Simulation summary

According to r²SCAN, a Mn_N center in TaN [P-62m] has a Bader charge of Mn of -0.65 e, a magnetic moment of Mn of 0 μB, a relaxation volume of 10.1 Å³, a shortest Mn-Ta distance of 2.11 Å and a shortest Mn-N distance of 2.13 Å.

At the r²SCAN level, a Mn_Si center in IrSi [Pnma] shows a Bader charge of Mn of 0.94 e, a magnetic moment of Mn of 3.77 μB, a relaxation volume of 3.2 Å³, a shortest Mn-Ir distance of 2.54 Å and a shortest Mn-Si distance of 2.74 Å.

According to r²SCAN on r²SCAN+rVV10 geometries, a Mn atom (in C7H9Mn; bonded to 5 C, and to Si of the surface) of the adsorbed product of the step Si-H* + Mn(EtCp)2 → Si-Mn(EtCp)* + EtCpH on Si(100)-(2×1) with the dangling bond of every dimer atom saturated by one H (coverage 0.85 per nm²) (remark: the product may have lower forms; less sure, as electrons probably drifted into a level that the hole pulls down) has a Bader charge of Mn (with the core hole, counting its charge) of 0.89 e, a local spin moment of Mn (with the core hole) of 3.39 μB and an adsorbate's gain of Bader electrons with the core hole (which overstates the charge transfer) of 0.63.

At the r²SCAN level, Mn diffusion by exchange with a vacancy in MoP [P-6m2] (on Mo's site, paired with a vacancy of Mo) shows a Bader charge of Mn (in the lowest state) of 0.86 e, a magnetic moment of Mn (in the lowest state) of 3.01 μB, a relaxation volume (in the lowest state) of -3.2 Å³ and a shortest Mn-P distance (in the lowest state) of 2.43 Å.